RbNp3O9 in Pm was studied in r2SCAN shifted to the HSE06 gap, where its index of refraction at 589 nm for light polarized perpendicular to the ab-plane equals 2.13, its n_a(589 nm) equals 2.20 and its refractive index along the b axis at 589 nm equals 2.28.

Within r2SCAN shifted to the HSE06 gap, CdPd2(PO4)2 in Fddd is found to have a n_a(589 nm) of 2.07, a refractive index along the b axis at 589 nm of 1.95 and a real part of the refractive index for E ∥ c at 589 nm of 2.03.

Cs3Re2OCl10 in I4/mmm was studied in r2SCAN+rVV10 shifted to the HSE06 gap, where its ordinary refractive index at 589 nm equals 1.92 and its real part of the refractive index for E ∥ c at 589 nm equals 2.48.

Within r2SCAN+rVV10 shifted to the HSE06 gap, Rb2HfTeS2 in Cmcm is found to have a n_a(589 nm) of 2.24, a refractive index along the b axis at 589 nm of 2.46 and a real part of the refractive index for E ∥ c at 589 nm of 2.49.

Within r2SCAN shifted to the HSE06 gap + SOC, AgBiMo4O14 in I4 is found to have an ordinary refractive index at 589 nm of 2.11 and a real part of the refractive index for E ∥ c at 589 nm of 2.14.

GaPSe4 in P21/c was studied in r2SCAN+rVV10 shifted to the HSE06 gap, where its refractive index at 589 nm for light polarized at 61° to a equals 2.65, its refractive index along the b axis at 589 nm equals 2.72 and its index of refraction at 589 nm for light polarized 21° from the c-axis equals 2.81.

Rb4Ce3US8 in R-3m was studied in r2SCAN+rVV10 shifted to the HSE06 gap, where its ordinary refractive index at 589 nm equals 2.07 and its real part of the refractive index for E ∥ c at 589 nm equals 2.14.

Within r2SCAN shifted to the HSE06 gap + SOC, Ca3BiP in P21/m is found to have a refractive index along the b axis at 589 nm of 3.22, a refractive index at 589 nm for light polarized at 8° to a of 3.53 and a refractive index at 589 nm nearly normal to the ab plane of 3.81.

Within r2SCAN+rVV10 shifted to the HSE06 gap, AgAsP2Se6 in R-3 is found to have an ordinary refractive index at 589 nm of 4.61 and a real part of the refractive index for E ∥ c at 589 nm of 3.62.

Within r2SCAN shifted to the HSE06 gap, Sb3O(PO4)3 in P21/m is found to have a refractive index at 589 nm for light polarized at 34° to a of 1.78, an index of refraction at 589 nm for light polarized 36° from the c-axis of 1.86 and a refractive index along the b axis at 589 nm of 2.03.

Tl3PaTe4 in Cmmm was studied in r2SCAN+rVV10 shifted to the HSE06 gap, where its n_a(589 nm) equals 3.40, its refractive index along the b axis at 589 nm equals 3.97 and its real part of the refractive index for E ∥ c at 589 nm equals 3.83.

Within r2SCAN+rVV10 shifted to the HSE06 gap, C24H30Cd2N2O10 in P-1 is found to have an index of refraction at 589 nm along a principal axis tilted 51° from b of 1.62, a refractive index at 589 nm for light polarized at 39° to a of 1.76 and an index of refraction at 589 nm for light polarized 14° from the c-axis of 1.80.

Within r2SCAN+rVV10 shifted to the HSE06 gap, Pb2Bi2Te4S in P-3m1 is found to have an ordinary refractive index at 589 nm of 7.08 and a real part of the refractive index for E ∥ c at 589 nm of 6.58.

Within r2SCAN+rVV10 shifted to the HSE06 gap, NaTl2F3 in Immm is found to have a n_a(589 nm) of 2.54, a refractive index along the b axis at 589 nm of 2.18 and a real part of the refractive index for E ∥ c at 589 nm of 2.01.

NaLiPaTe3 in Cmcm was studied in r2SCAN+rVV10 shifted to the HSE06 gap, where its n_a(589 nm) equals 2.77, its refractive index along the b axis at 589 nm equals 2.55 and its real part of the refractive index for E ∥ c at 589 nm equals 2.67.

C10H8O6Pb in C2/c was studied in r2SCAN+rVV10 shifted to the HSE06 gap, where its index of refraction at 589 nm for light polarized 20° from the c-axis equals 1.76, its refractive index along the b axis at 589 nm equals 1.88 and its refractive index at 589 nm for light polarized at 30° to a equals 1.91.

KCrSeS in R3m was studied in r2SCAN shifted to the HSE06 gap, where its ordinary refractive index at 589 nm equals 3.01 and its real part of the refractive index for E ∥ c at 589 nm equals 2.58.

CdSnGeO5 in C2/c was studied in r2SCAN shifted to the HSE06 gap, where its refractive index at 589 nm for light polarized at 24° to a equals 1.89, its index of refraction at 589 nm for light polarized 48° from the c-axis equals 1.91 and its refractive index along the b axis at 589 nm equals 1.94.

C34H28O16 in P-1 was studied in r2SCAN+rVV10 shifted to the HSE06 gap, where its refractive index at 589 nm for light polarized at 50° to a equals 1.58, its index of refraction at 589 nm for light polarized 24° from the c-axis equals 1.84 and its refractive index at 589 nm for light polarized at 40° to a equals 2.50.

MgSb2Te4 in C2/m was studied in r2SCAN+rVV10 shifted to the HSE06 gap, where its real part of the refractive index for E ∥ c at 589 nm equals 4.91, its refractive index along the b axis at 589 nm equals 5.37 and its refractive index along a* (λ = 589 nm) equals 6.03.

Cs2NpI4Cl2 in C2/m was studied in r2SCAN+rVV10 shifted to the HSE06 gap, where its index of refraction at 589 nm for light polarized 49° from the c-axis equals 1.92, its refractive index at 589 nm for light polarized at 41° to a equals 2.06 and its refractive index along the b axis at 589 nm equals 2.09.

RbKSiSe3 in C2/m was studied in r2SCAN+rVV10 shifted to the HSE06 gap, where its refractive index along the b axis at 589 nm equals 2.02, its n (λ = 589 nm, E nearly ⊥ bc) equals 2.15 and its index of refraction at 589 nm for light polarized 4° from the c-axis equals 2.16.

Within r2SCAN+rVV10 shifted to the HSE06 gap, LiYI4 in P2/m is found to have an index of refraction at 589 nm for light polarized 45° from the c-axis of 2.10, a refractive index along the b axis at 589 nm of 2.15 and a refractive index at 589 nm for light polarized at 26° to a of 2.19.

ErYO2(OH)2 in Pm was studied in r2SCAN shifted to the HSE06 gap, where its index of refraction at 589 nm for light polarized perpendicular to the ab-plane equals 1.82, its refractive index along the b axis at 589 nm equals 1.87 and its n_a(589 nm) equals 1.87.